First-principles data

harmonic transition-state theory on RPBE//rev-vdW-DF2 predicts that MoO₂Br₂(a) → MoO₂Br(a) + Br(a) on the Mo(110) surface with a preadsorbed hydrogen density of 5.3 atoms/nm² (1.12 nm² cell) (remark: may be too fast, as any rise to the separated fragments isn't counted) has a log10 of the reactive uptake coefficient at 300 °C, excluding site blocking by the layer of 0.0.
harmonic transition-state theory on r²SCAN+rVV10//rev-vdW-DF2 gives the reaction Ru(cymene)(tmm)* → Ru(cyclo[C(CH(CH3)2)CHCHC(CH2)CHCH])(tmm)* + H* on Ru(0001) precovered with 10.1 H per nm² (1.59 nm² cell, cymene: p-cymene, tmm: trimethylenemethane) (remark: the same calculation in rev-vdW-DF2 missed its lab check on clean surfaces' barriers; the search may have missed a lower arrangement of the layer; any barrier to entering the layer is left out; may be too fast, as any rise to the separated fragments isn't counted) a log10 of the reactive uptake coefficient at 300 °C, excluding site blocking by the layer of 0.0.